DFT results

Task: estimate the r2SCAN+rVV10 with PBEsol's Born charges and ε∞ result for the Ruddlesden-Popper phase Ca2TiO4 ((001) film at 0% biaxial strain, space group Pbca, the ideal Ruddlesden-Popper cell's axes a ≤ b, single domain at 0 K and fixed strain) (remark: this method missed its lab check).
Answer: smallest eigenvalue of the static dielectric tensor 18.1, intermediate principal static dielectric constant 61.3 and largest eigenvalue of the static dielectric tensor 83.1

Task: estimate the DFT (r2SCAN) result for C (Fd-3m) (in hydrostatic tension).
Answer: length of the most stretched C–C bond at 22% mean linear strain 1.880 Å

Q: What does LAK with a full core hole on r2SCAN geometries give for an O atom (of a hydroxyl; neighbours Ga at 1.87 Å (which has 4 O), In at 2.26 Å (6 O); H at 0.983 Å; 0.98 Å from the defect) at interstitial H (charge +1; as a hydroxyl; nearest metals Ga at 2.4 Å, Ga at 2.6 Å, In at 2.7 Å, In at 2.8 Å and Ga at 2.9 Å) in amorphous InGaZnO4 (cooled at 270 K/ps) (1 eV broadening, energy scale calibrated to ZnO's measured peak) (remark: such values missed their lab check; a learned potential made the glass)?
A: The O K-edge XANES onset energy at σ = 0.25 Mb is 533.69 eV, the intensity-weighted mean energy of the O K-edge absorption (528–548 eV) is 539.47 eV, the O K-edge NEXAFS peak position (1st of 2) is 535.1 eV and the hν at the 2nd of 2 O K-edge absorption maxima is 537.9 eV.

Task: estimate the optB88-vdW//rev-vdW-DF2 result for the reaction Ti(N(CH3)2)2(Cp)* → Ti(N(CH3)2)2* + (Cp)* on Al-terminated γ-TiAl(110) (remark: the same calculation in rev-vdW-DF2 missed its lab check; the saddle has no imaginary mode on a rigid slab; DFT didn't follow the whole path).
Answer: Ea from the adsorbed reactant 1.42 eV

Task: estimate the DFT (r2SCAN) result for substitutional N on the Si site at a stacking fault on the (001) plane in TiSi2 (Fddd) (with a shift of 1/4[110], axes b < a < c) (remark: not checked against measurements; the reference site may not be converged; a lower structure may be missing).
Answer: ΔE_seg (site adjacent to the fault plane, nearest position, negative = segregation favored) -0.166 eV

Q: What does HSE06-D3(BJ)//r2SCAN+rVV10 with a CCSD(T) cluster correction give for the etch step (*O)SiF3 + MeOH(g) → *OH + SiF3(OCH3)(g) (MeOH breaking the last Si-O back bond; once the site has reacted with 2 HF) on amorphous SiO2 with a surface OH density of 4.1 nm⁻² (at the Si that starts bonded to F at 1.56, F at 1.57, F at 1.57 and O at 1.60 Å, whose 1.60 Å bond breaks, 1.45 nm² cell) (remark: not checked against measurements; a better way to the gas may need less; one patch of a glass that a learned potential made; one site of one small amorphous model; the surface is metastable, as it has a lower form)?
A: The desorption energy E_des of the volatile product is 0.66 eV.

Q: What does B2GP-PLYP-D3(BJ)//ωB97X-D3(BJ) give for the gas-phase dissociative electron attachment e⁻ + FCO → CO + F⁻ (remark: not checked against measurements)?
A: The thermodynamic threshold (T = 0 K) is -1.85 eV.

Task: estimate the HSE06 ΔSCF on r2SCAN+rVV10 geometries result for a surface In atom (bonded to 5 O, and to O of the adsorbate; 1.7 Å below the adsorbate-free surface's top heavy atom; one of 2 alike) beside the adsorbed product of the step O-H* + MoO2Cl2 → O-MoO2Cl* + HCl on hydroxylated bixbyite In2O3(111), with 3.4 bridging OH per nm² (coverage 0.56 per nm²) (remark: its lab check passed, but had no case like this; the product may have lower forms).
Answer: ΔEB(In 3d5/2) relative to the substrate line 0.33 eV

Q: What does rev-vdW-DF2//r2SCAN+rVV10 give for the reaction HfCp(OMe)3 → C8H13HfO3* + H* (by C-H scission; HfCp(OMe)3 = (cyclopentadienyl)trimethoxohafnium) at a full inhibitor layer of acetic acid (bound by AcOH → C2H3O2* + ½ H2; 7.6 per nm²), less one molecule per cell, on clean Ru(0001) surface (1.57 nm² cell) (remark: not checked against measurements)?
A: The ETS relative to the separated reactants is 1.05 eV, the activation barrier from the adsorbed state is 1.69 eV, the TS energy on the inhibited surface relative to that on the uninhibited surface, each at its best site is 2.88 eV and the adsorbed-product state energy with respect to the isolated reactants is 0.76 eV.

Task: estimate the r2SCAN-D4/SMD//B3LYP-D4 result for the aqueous cleavage of the Zn-O bond of Zn(OH)(H2O)2-OZn(OH)(H2O)2 (a cluster model of an oxide of In, Ga, Zn or Sn, such as IGZO or ITO) by acetic acid (3 further explicit waters, etchant at 1 mol/L, a path on which the metal first binds the new group) (remark: this method missed its lab check; the change with temperature is unreliable; the metal has fewer neighbors than in many solids, so may react far more easily than its film; the metal may hold too few waters; ωB97M-V's barriers on metals are below measured ones; forms with a further bridge, which can be much lower, were left out).
Answer: common logarithm of the transition-state theory (TST) rate per bond per second in 1 molar etchant at 80 °C 8.6

Q: What does rev-vdW-DF2 on r2SCAN+rVV10 geometries give for a single Br atom on free-standing nanoporous graphene (one hexagon of six C atoms removed, 6 pore-edge atoms substituted by N) (remark: r2SCAN+rVV10 missed the one such barrier measured; may not be converged; the atom probably desorbs more easily than it passes; partly strain, at r2SCAN+rVV10's lattice constant)?
A: The sheet-crossing barrier Eb referenced to the landing site is 0.53 eV.

Q: What does r2SCAN with HSE06 band edges give for a Ba atom occupying a Hf lattice site in ferroelectric orthorhombic HfO2 (with the pure elements as reservoirs) (remark: not converged with the cell's size; not checked against measurements)?
A: The formation energy (EF = Eg/2) is 5.80 eV and the thermodynamically stable charge state at EF = E_VBM + Eg/2 is -2 e.

Q: What does RPBE//r2SCAN+rVV10 give for the reaction SiH4(g) → SiH3* + H* (dissociative adsorption; SiH3 goes to the P atom and H to the Ga atom) at two bonded surface atoms (bare Ga and bare P) on bare GaP (110) surface (1.25 nm² cell) (remark: not checked against measurements)?
A: The initial-state adsorption energy ΔE_ads (negative if energetically favourable) is 0.12 eV and the E(product) − E(separated reactants) is -0.20 eV.

Task: estimate the RPBE on rescaled r2SCAN geometries result for a free-standing wire, 0.46 nm across and running along [111], of Al3Sc (Pm-3m) (7 atoms per repeat, as Al5Sc2) (remark: partly reconstructed from the ideal cut; its moments gain little, and may vanish with more k-points).
Answer: largest local magnetic moment on any atom 0.00 Bohr magnetons

Q: What does hybrid DFT (HSE06) give for K on Sn's site in rutile SnO2 (P42/mnm)?
A: The distance between K and its nearest neighbor O in the -2 charge state is 2.30 Å, the K off-site displacement, q = -2 is 0.32 Å, the distance between K and its nearest neighbor O in the -3 charge state is 2.30 Å and the K off-site displacement, q = -3 is 0.17 Å.

Q: What does ωB97M-V/SMD//B3LYP-D4 give for the aqueous cleavage of the Si-Si bond of Si(OSiH3)(SiH3)2-SiH3 (a cluster model of silicon under its native oxide) by F⁻ (3 further explicit waters, etchant at 1 mol/L, associative path) (remark: this method missed its lab check)?
A: The ΔG‡ at 25 °C (maximum rise in G from the reactants or any prior minimum) is 87.9 kJ/mol, the common logarithm of the transition-state theory (TST) rate per bond per second in 1 molar etchant at 25 °C is -2.6 and the decimal logarithm of the second-order Eyring rate coefficient per bond in dm³ mol⁻¹ s⁻¹ at 25 °C and infinite dilution is -2.6.

Q: What does ωB97M-V without VV10//ωB97X-D3(BJ) give for gaseous PtH (name: platinum monohydride)?
A: The permanent electric dipole moment is 1.50 D.

Q: What does LAK + Landauer transport give for the metal stack of fcc Ir(111), 2 atomic planes of hexagonal close-packed Ru(0001), and fcc Ir(111) (listed from the bottom up, strained by up to 0.4%, close-packed rows parallel, the two leads aligned) (remark: the same calculation in r2SCAN missed its lab check on sharp joins of pure metals; an idealized interface)?
A: The resistance-area product is 0.305 fΩ m², the mean electron reflection probability is 36.3 % and the area-normalized Landauer conductance is 1.189 ×10¹⁵ S/m².

Q: What does r2SCAN on HSE06 geometries give for a vacancy of Ga next to interstitial H in wurtzite GaN (P63mc) (charge 0, spin 1, about Cs symmetry, nucleus: Ga with 4 N at 1.93 to 1.95 Å, 1.93 Å from the atom with the most spin, mean of 2 alike, the lower in isotropic coupling's size of 2 such)?
A: The e²qQ/h for ⁶⁹Ga is 10.5 MHz and the net spin within the atom's Voronoi cell is -0.007 electrons.

Q: What does r2SCAN ΔSCF on r2SCAN+rVV10 geometries give for a surface Ni atom (bonded to 4 Si, and to Cl of the adsorbate; 0.2 Å above the adsorbate-free surface's top heavy atom; one of 2 alike) beside intact adsorbed SiMeCl3 on bare NiSi(010), in the setting Pnma, whose b is the shortest axis (coverage 0.89 per nm²) (remark: its lab check passed, but had no case like this; the thin slab distorts; the surface is metastable, as it has a lower form; at best metastable, as a reacted form is lower)?
A: The ΔEB(Ni 2p3/2) relative to the substrate line is -0.89 eV, the initial-state part of BE(Ni 2p3/2) − BE(substrate Ni 2p3/2) is -0.84 eV and the Ni 2p3/2 XPS shift due to final-state effects, measured from the substrate's own peak is -0.05 eV.

Task: estimate the r2SCAN+rVV10 result for ZrO2 with the monoclinic P21/c structure, Al acceptors on 6.25% of the cation sublattice, O-site vacancies (1.56%) providing charge compensation (stress-free, one quasi-random Zr30Al2O63 cell).
Answer: crystal density 5.660 g/cm3 and ω_eff of the polar phonons 351 cm-1

Q: What does rev-vdW-DF2 give for CH3C adsorbed on Al/Rh-terminated RhAl(110)?
A: The minimum adsorbate–surface C–Rh distance is 1.96 Å, the adsorbate C–C bond length is 1.48 Å and the max. C-H bond length (adsorbate) is 1.11 Å.

Task: estimate the harmonic transition-state theory on RPBE//rev-vdW-DF2 result for the reaction SiI* → I* + Si* on Si-terminated IrSi(011) (axes b < a < c).
Answer: log10 of the reverse reaction rate per site in s⁻¹ at unit coverages and 300 °C 9.3

Task: estimate the CCSD(T)//ωB97X-D3(BJ) result for the gas-phase dissociative electron attachment e⁻ + SiH(NEt2) → SiH + NEt2⁻ (remark: not checked against measurements).
Answer: thermodynamic threshold (T = 0 K) 3.35 eV